DFT results

With transition-state theory on rev-vdW-DF2//r2SCAN+rVV10 (no better than guessing on published processes), we obtain for the initial uptake of HfCl4 after the inhibitor 1,2,4-triazole (100 Pa; a full layer wherever it stays) on clean W(110) compared with amorphous SiO2 with an OH density of 4.1 nm⁻² (precursor supplied at 10 Pa) (remark: this method missed its lab check on sticking probabilities; first steps on ideal surfaces, not a film's selectivity; one patch of a glass that a learned potential made; the slab has a lower form; this approach missed its lab check on selectivity; uptake on W(110) may be too high) a log10 of the uptake rate on W(110) over that on SiO2 (150 °C) of 0.1 and a log10 of the uptake rate on W(110) over that on SiO2 (250 °C) of -0.1.